Relaxed structures from a DFT study of an ordered monolayer of the aminosilane C10H17NSi (O-H* + R-SiMe2(NMe2) → O-SiMe2R* + HNMe2, R = phenyl) on α-quartz SiO2(10-10) with 7.6 vicinal silanols per nm²; 2.55 molecules per nm², 2 per cell

They can include metastable forms, forms that only their symmetry keeps from distorting, and reference structures, such as a clean host or a free molecule. Many lattices were held, and may come from another functional. Learned potentials proposed many of the starting structures, and made any amorphous part.

A slab (16 C, 32 H, 42 O and 20 Si atoms), relaxed in rev-vdW-DF2 with the first 30 atoms held:
110
Lattice="-5.9227 9.4128 0 -6.8601 -2.3532 0 0 0 36" pbc="T T F"
O -4.59 -0.913 1
O -8.851 1.44 1
O -6.252 6.147 1
H -5.534 -0.726 1.058
H -1.615 0.821 1.15
H -5.876 3.174 1.15
H -2.935 3.98 1.058
H -10.137 5.527 1.15
H -7.196 6.333 1.058
O -0.967 1.363 1.607
O -5.228 3.716 1.607
O -9.489 6.069 1.607
Si -8.277 0.477 2.166
Si -5.678 5.183 2.166
Si -9.939 7.536 2.166
O -6.882 1.069 2.729
O -4.283 5.776 2.729
O -8.544 8.129 2.729
O -2.525 2.757 3.334
O -6.786 5.111 3.334
O -11.047 7.464 3.334
O -4.532 1.14 3.897
O -8.793 3.493 3.897
O -6.193 8.199 3.897
Si -6.116 1.331 4.123
Si -10.377 3.684 4.123
Si -7.778 8.39 4.123
Si -3.119 1.723 4.425
Si -7.38 4.076 4.425
Si -11.641 6.429 4.425
O -2.095 0.491 4.657
O -6.36 2.843 4.661
O -10.617 5.197 4.668
O -6.671 0.275 5.236
O -4.098 4.982 5.214
O -8.315 7.356 5.263
O -3.337 2.489 5.837
O -7.57 4.87 5.836
O -11.861 7.197 5.842
Si -6.153 -0.706 6.424
Si -3.539 4.007 6.39
Si -7.81 6.36 6.444
O -8.956 2.219 6.876
O -4.721 -0.18 6.992
O -6.405 6.906 7.087
O -7.281 -0.757 7.605
O -4.621 3.988 7.595
O -8.968 6.299 7.6
O -6.565 2.215 7.961
O -2.372 -0.133 8.218
Si -8.144 2.448 8.272
Si -3.978 0.108 8.415
O -10.904 4.603 8.364
Si -5.641 7.216 8.49
Si -5.225 2.879 8.632
Si -0.984 0.561 8.727
O -8.347 3.999 8.747
Si -9.425 5.198 8.716
O -4.171 1.662 8.858
O -5.841 8.763 8.963
O -8.723 1.561 9.498
O -4.592 -0.804 9.621
H -8.44 0.627 9.653
O -6.204 6.234 9.698
H -10.208 7.686 9.757
H -5.786 4.557 9.968
O -1.203 1.391 10.117
O -5.546 3.6 10.052
H -7.093 6.412 10.068
O -9.379 5.959 10.176
H -8.495 8.278 11.045
H -9.37 3.009 11.123
H -4.255 5.711 11.207
H -4.278 1.465 11.449
H -3.417 3.025 11.481
H -11.957 6.437 11.506
Si -1.816 1.121 11.681
C -10.142 3.573 11.668
H -6.993 4.264 11.795
Si -9.762 5.389 11.754
H -7.011 1.296 11.872
C -3.434 2.008 11.898
C -7.971 8.703 11.914
H -7.045 8.138 12.088
C -11.186 6.45 12.291
H -10.897 7.502 12.444
H -10.157 3.191 12.702
C -7.104 4.894 12.684
H -2.705 -0.872 12.782
C -6.923 0.749 12.818
C -8.307 5.58 12.921
C -7.515 -0.517 12.961
H -3.61 2.081 12.984
H -11.641 6.079 13.223
H -5.108 4.452 13.361
C -6.037 4.982 13.579
H -5.788 2.323 13.754
C -6.225 1.332 13.877
C -8.424 6.309 14.119
C -7.383 -1.176 14.198
H -0.976 0.19 14.342
H -9.357 6.835 14.35
C -6.159 5.737 14.746
C -7.363 6.39 15.023
C -6.094 0.66 15.093
C -6.675 -0.601 15.254
H -5.322 5.806 15.446
H -5.547 1.123 15.918
H -7.475 6.964 15.947
H -6.582 -1.132 16.204

A slab (16 C, 32 H, 42 O and 20 Si atoms), relaxed in rev-vdW-DF2 with the first 30 atoms held:
110
Lattice="12.7828 -7.0596 0 2.5992 4.7064 0 0 0 36" pbc="T T F"
O 10.792 -3.266 1
O 6.531 -0.913 1
O 2.27 1.44 1
H 9.848 -3.079 1.058
H 13.767 -1.532 1.15
H 5.587 -0.726 1.058
H 9.506 0.821 1.15
H 1.326 1.627 1.058
H 5.245 3.174 1.15
O 11.816 -5.697 1.607
O 7.555 -3.343 1.607
O 3.294 -0.99 1.607
Si 11.366 -4.23 2.166
Si 7.105 -1.877 2.166
Si 2.844 0.477 2.166
O 12.761 -3.637 2.729
O 8.5 -1.284 2.729
O 4.239 1.069 2.729
O 10.258 -4.302 3.334
O 5.997 -1.949 3.334
O 1.736 0.404 3.334
O 10.85 -1.213 3.897
O 6.589 1.14 3.897
O 2.328 3.493 3.897
Si 13.527 -3.376 4.123
Si 9.266 -1.023 4.123
Si 5.005 1.331 4.123
Si 9.664 -5.337 4.425
Si 5.403 -2.984 4.425
Si 1.142 -0.631 4.425
O 13.281 -1.866 4.668
O 9.026 0.494 4.655
O 4.765 2.843 4.666
O 12.961 -4.432 5.212
O 4.391 0.286 5.216
O 8.776 -2.044 5.295
O 9.468 -4.555 5.838
O 5.131 -2.214 5.829
O 0.953 0.146 5.838
Si 13.434 -5.419 6.407
Si 4.824 -0.726 6.411
Si 9.115 -3.101 6.488
O 6.211 -0.17 7.051
O 2.017 2.223 7.087
O 12.179 -5.485 7.434
O 7.769 -3.231 7.396
O 10.384 -2.646 7.413
O 3.641 -0.782 7.535
O 8.531 -0.262 8.318
O 12.839 -2.37 8.381
Si 6.962 0.128 8.453
O 4.329 2.273 8.486
Si 2.72 2.551 8.525
Si 11.705 -6.424 8.676
Si 11.253 -2.149 8.695
Si 9.907 0.565 8.669
O 6.877 1.707 8.803
Si 5.8 2.929 8.755
O 2.583 4.135 8.87
O 11.049 -0.558 8.965
O 6.31 -0.754 9.687
O 2.071 1.653 9.716
H 6.796 -2.327 9.92
H 1.106 1.667 9.901
O 11.848 -5.539 10.043
H 11.447 -4.63 10.035
O 7.158 -3.251 10.011
H 5.369 -0.624 9.953
O 10.878 -2.974 10.061
O 3.387 -0.998 10.178
H 3.91 1.519 11.052
H 8.789 -4.709 11.346
H 9.455 -0.446 11.425
H 13.225 -3.759 11.544
H 8.166 -1.673 11.497
H 5.512 0.925 11.613
Si 10.339 -2.811 11.674
H 0.706 -0.089 11.686
Si 2.855 -1.321 11.76
C 4.722 1.677 11.774
H 7.899 1.715 11.763
C 9.149 -1.389 11.892
H 10.324 -5.226 12.103
C 9.557 -4.439 12.076
H 2.027 0.99 12.17
C 1.628 -0.024 12.287
C 13.026 -3.389 12.555
C 5.316 -2.4 12.685
H 4.328 1.493 12.785
C 11.801 -2.772 12.853
C 4.316 -1.443 12.933
H 9.015 -1.192 12.97
H 9.103 -4.399 13.079
H 1.343 -0.161 13.343
H 2.163 3.011 13.283
H 7.111 -3.369 13.379
C 14.007 -3.554 13.535
C 6.344 -2.625 13.601
C 4.37 -0.738 14.149
C 11.595 -2.328 14.172
H 10.648 -1.852 14.447
H 3.596 -0.001 14.387
C 13.791 -3.089 14.833
C 6.391 -1.898 14.792
C 5.399 -0.954 15.068
C 12.579 -2.472 15.15
H 7.197 -2.071 15.51
H 14.563 -3.209 15.597
H 5.427 -0.386 16
H 12.401 -2.103 16.163

A slab (16 C, 32 H, 42 O and 20 Si atoms), relaxed in rev-vdW-DF2 with the first 30 atoms held:
110
Lattice="-5.9227 9.4128 0 -6.8601 -2.3532 0 0 0 36" pbc="T T F"
O -4.59 -0.913 1
O -8.851 1.44 1
O -6.252 6.147 1
H -5.534 -0.726 1.058
H -1.615 0.821 1.15
H -5.876 3.174 1.15
H -2.935 3.98 1.058
H -10.137 5.527 1.15
H -7.196 6.333 1.058
O -0.967 1.363 1.607
O -5.228 3.716 1.607
O -9.489 6.069 1.607
Si -8.277 0.477 2.166
Si -5.678 5.183 2.166
Si -9.939 7.536 2.166
O -6.882 1.069 2.729
O -4.283 5.776 2.729
O -8.544 8.129 2.729
O -2.525 2.757 3.334
O -6.786 5.111 3.334
O -11.047 7.464 3.334
O -4.532 1.14 3.897
O -8.793 3.493 3.897
O -6.193 8.199 3.897
Si -6.116 1.331 4.123
Si -10.377 3.684 4.123
Si -7.778 8.39 4.123
Si -3.119 1.723 4.425
Si -7.38 4.076 4.425
Si -11.641 6.429 4.425
O -2.095 0.492 4.658
O -6.361 2.842 4.661
O -10.618 5.197 4.669
O -6.68 0.274 5.23
O -4.104 4.977 5.205
O -8.289 7.365 5.284
O -3.362 2.478 5.839
O -7.564 4.875 5.833
O -11.859 7.2 5.841
Si -6.194 -0.713 6.425
Si -3.541 4.004 6.377
Si -7.784 6.361 6.462
O -8.935 2.186 6.826
O -4.795 -0.168 7.052
O -6.364 6.879 7.109
O -7.369 -0.787 7.563
O -4.615 4.022 7.592
O -8.939 6.319 7.62
O -6.547 2.207 7.952
Si -8.136 2.447 8.223
O -2.454 -0.156 8.304
Si -4.05 0.143 8.463
O -10.881 4.666 8.483
Si -5.63 7.22 8.526
Si -5.235 2.923 8.63
Si -1.044 0.543 8.714
O -8.324 3.998 8.653
Si -9.368 5.226 8.757
O -4.169 1.716 8.871
O -5.883 8.773 8.942
O -8.73 1.57 9.45
H -8.459 0.634 9.601
O -4.607 -0.812 9.672
O -6.211 6.256 9.738
O -5.577 3.639 10.047
H -5.806 4.603 9.972
H -7.159 6.338 9.999
H -5.484 -0.641 10.064
O -1.145 1.415 10.101
O -9.126 5.868 10.244
H -3.964 5.582 11.187
H -8.651 8.377 11.189
H -9.067 2.984 11.31
H -11.856 6.272 11.336
H -4.215 1.579 11.469
H -3.319 3.115 11.467
Si -1.76 1.173 11.682
H -7.128 1.422 11.753
C -9.923 3.517 11.752
Si -9.632 5.356 11.784
C -3.353 2.105 11.899
C -2.037 -0.643 11.953
H -6.716 4.59 12.035
H -7.046 8.16 11.961
C -11.16 6.332 12.187
H -10.936 7.396 12.362
C -6.927 0.891 12.691
H -10.035 3.161 12.789
H -2.533 -0.778 12.928
C -7.41 -0.415 12.887
C -6.992 5.165 12.925
H -3.519 2.201 12.986
C -8.293 5.681 13.061
H -11.675 5.934 13.077
H -5.861 2.567 13.526
C -6.21 1.548 13.693
H -5.029 4.952 13.794
C -6.035 5.357 13.924
C -7.143 -1.043 14.117
H -0.651 0.296 14.303
C -8.609 6.362 14.251
H -9.615 6.77 14.395
C -5.949 0.906 14.905
C -6.413 -0.395 15.115
C -6.363 6.051 15.091
C -7.658 6.547 15.257
H -5.39 1.425 15.689
H -5.613 6.194 15.873
H -6.215 -0.901 16.063
H -7.929 7.078 16.173

A slab (12 H, 42 O and 18 Si atoms), relaxed in rev-vdW-DF2 with the first 30 atoms held:
72
Lattice="-5.9227 9.4128 0 -6.8601 -2.3532 0 0 0 36" pbc="T T F"
O -4.59 -0.913 1
O -8.851 1.44 1
O -6.252 6.147 1
H -5.534 -0.726 1.058
H -1.615 0.821 1.15
H -5.876 3.174 1.15
H -2.935 3.98 1.058
H -10.137 5.527 1.15
H -7.196 6.333 1.058
O -0.967 1.363 1.607
O -5.228 3.716 1.607
O -9.489 6.069 1.607
Si -8.277 0.477 2.166
Si -5.678 5.183 2.166
Si -9.939 7.536 2.166
O -6.882 1.069 2.729
O -4.283 5.776 2.729
O -8.544 8.129 2.729
O -2.525 2.757 3.334
O -6.786 5.111 3.334
O -11.047 7.464 3.334
O -4.532 1.14 3.897
O -8.793 3.493 3.897
O -6.193 8.199 3.897
Si -6.116 1.331 4.123
Si -10.377 3.684 4.123
Si -7.778 8.39 4.123
Si -3.119 1.723 4.425
Si -7.38 4.076 4.425
Si -11.641 6.429 4.425
O -2.096 0.49 4.666
O -6.36 2.841 4.661
O -10.62 5.198 4.666
O -6.679 0.283 5.239
O -4.09 4.988 5.227
O -8.328 7.353 5.246
O -3.338 2.495 5.838
O -7.568 4.859 5.832
O -11.861 7.208 5.839
Si -6.222 -0.716 6.428
Si -3.595 3.999 6.425
Si -7.913 6.327 6.435
O -9.05 2.211 7.015
O -4.86 -0.163 7.133
O -6.577 6.878 7.202
O -9.2 6.215 7.425
O -7.433 -0.808 7.527
O -4.759 3.943 7.555
O -6.696 2.235 8.2
O -2.518 -0.134 8.398
Si -8.289 2.506 8.434
Si -4.112 0.182 8.531
O -11.046 4.57 8.469
Si -5.782 7.181 8.59
Si -1.072 0.543 8.698
Si -5.32 2.959 8.734
Si -9.576 5.253 8.698
O -8.469 4.083 8.815
O -4.258 1.731 8.96
O -5.928 8.77 8.952
O -8.933 1.658 9.654
O -4.65 -0.801 9.753
H -8.615 0.749 9.845
O -6.378 6.282 9.83
H -7.348 6.288 10.014
H -5.563 -0.67 10.079
O -1.057 1.489 10.066
O -5.504 3.708 10.148
H -5.793 4.653 10.149
O -9.398 6.146 10.06
H -9.849 7.03 10.061
H -1.399 1.097 10.889
